ErMnSi (P4/nmm) | r²SCAN | G 67 GPa | modulus of elasticity 160 GPa
TiRhAs (Pnma) | r2SCAN+rVV10 | G 85 GPa | modulus of elasticity 224 GPa
Ba3Sb2 (tribarium diantimonide) (Pnma) | r2SCAN+rVV10 | G 15 GPa | modulus of elasticity 39 GPa
ScTiCN (R3m) | r²SCAN | G 173 GPa | modulus of elasticity 414 GPa
K2VO(SO4)2 (Cc) | r2SCAN+U+rVV10 | G 21 GPa | modulus of elasticity 54 GPa
Mo2O2BrCl5 (P21) | r2SCAN+U+rVV10 | G 7 GPa | modulus of elasticity 17 GPa
Cu3Fe3Sc5CrO15 (P31m) | r2SCAN+U | G 52 GPa | modulus of elasticity 142 GPa
MnFeSbO6 (P21/c) | r2SCAN+U | G 106 GPa | modulus of elasticity 272 GPa
Cs5CI4 (P-1) | r²SCAN | G 6 GPa | modulus of elasticity 14 GPa
Tm2Cr2O7 (P21) | r2SCAN+U | G 59 GPa | modulus of elasticity 158 GPa
BeGeN2 (Pna21) | r²SCAN | G 157 GPa | modulus of elasticity 377 GPa
Sc3Ga2 (I4/mmm) | r²SCAN | G 39 GPa | modulus of elasticity 100 GPa
TaFeSi (Ama2) | r²SCAN | G 148 GPa | modulus of elasticity 367 GPa
K2Ag4S3 (C2/m) | r2SCAN+rVV10 | G 16 GPa | modulus of elasticity 43 GPa
CoPd5SiB (Pmc21) | r²SCAN | G 47 GPa | modulus of elasticity 130 GPa
SrSi8 (R-3m) | r²SCAN | G 59.9 GPa | modulus of elasticity 144 GPa
TiCrMnC (P4/nmm) | r²SCAN | G 119 GPa | modulus of elasticity 260 GPa
GaGe2Sb (I-42d) | r2SCAN+rVV10 | G 40 GPa | modulus of elasticity 98 GPa
Zr2Mn3Ge (P63/mmc) | r²SCAN | G 81 GPa | modulus of elasticity 189 GPa
Hf2NiGe (P21/m) | r²SCAN | G 78 GPa | modulus of elasticity 201 GPa
Ni9Ge (Amm2) | r²SCAN | G 75 GPa | modulus of elasticity 202 GPa
Sc27WIn6Al20 (Pm-3m) | GGA-PBEsol | G 41 GPa | modulus of elasticity 105 GPa
Cu5Al3F24 (P2/m) | r2SCAN+U | G 48 GPa | modulus of elasticity 118 GPa
FePO4 (iron phosphate) (I41/amd) | r2SCAN+U | G 81 GPa | modulus of elasticity 211 GPa